Task: estimate the r2SCAN on r2SCAN+rVV10 geometries result for a free-standing (101) film of 4 cation layers cut from anatase (I41/amd) TiO2 (2×1 cell, with 1 × (O replaced by 2 Cl) on each face per 39 Å² cell) (remark: not checked against measurements; these methods wrongly put other TiO2 phases below rutile).
Answer: energy relative to the bulk rutile (P42/mnm) phase and free HCl and H2O at 0 K 53.8 meV per cation and energy of the crystal that it was cut from relative to the bulk rutile (P42/mnm) phase -42.5 meV per cation